* TiO₂(001) (anatase, hydroxylated, terminal OH at 4.7 nm⁻²), C atom (in C6H18N3Zr; bonded to 3 H and N; one of 6 alike) of the adsorbed product of the step O-H* + Zr(NMe2)4 → O-Zr(NMe2)3* + HNMe2, surface coverage 0.78 nm⁻²: r2SCAN+rVV10 (remark: the real surface's full reconstruction is left out; the product may have lower forms) shortest C-H bond distance 1.09 Å, longest C–H bond length 1.10 Å, bond distance R(C–N) 1.46 Å, vertical position with respect to the top non-H surface atom prior to adsorption 1.1 Å
* bare Co(0001), C atom (bonded to 3 H and C; one of 2 alike) of intact adsorbed acetone, coverage 1.19 per nm²: r2SCAN+rVV10 shortest C-H bond distance 1.09 Å, longest C–H bond length 1.10 Å, r(C-C) 1.50 Å, vertical position with respect to the top non-H surface atom prior to adsorption 2.9 Å
* bare wurtzite ZnO(10-10), C atom (in CH3; bonded to 3 H, and to Zn of the surface) of the adsorbed product of the step GaMe3 → GaMe2* + Me*, coverage 0.75 per nm²: r2SCAN+rVV10 (remark: the product may have lower forms) shortest C-H bond distance 1.09 Å, longest C–H bond length 1.10 Å, bond length between adsorbate C and surface Zn 1.97 Å, vertical position with respect to the top non-H surface atom prior to adsorption 2.0 Å
* pristine β-Ga₂O₃(010), C atom (in C2H6Al; bonded to 3 H and Al) of reacted AlMe3 (split into C2H6Al (on Ga and O) and CH3 (on Ga)), surface coverage 0.73 nm⁻²: r2SCAN+rVV10 (remark: the surface is metastable, as it has a lower form; other products may be lower) shortest C-H bond distance 1.09 Å, longest C–H bond length 1.10 Å, bond distance R(C–Al) 1.93 Å, vertical position with respect to the top non-H surface atom prior to adsorption 2.8 Å
* H/Si(100)-(2×1) (1 ML, one H per dimer atom), C atom (in C5H12CuNO; bonded to 2 H, N and C) of the adsorbed product of the step Si-H* + Cu(dmap)2 → Si-Cu(dmap)* + Hdmap (dmap = 1-dimethylamino-2-propoxo), surface coverage 0.85 nm⁻²: r2SCAN+rVV10 (remark: the product may have lower forms) shortest C-H bond distance 1.09 Å, longest C–H bond length 1.10 Å, bond distance R(C–N) 1.48 Å, r(C-C) 1.53 Å, vertical position with respect to the top non-H surface atom prior to adsorption 3.7 Å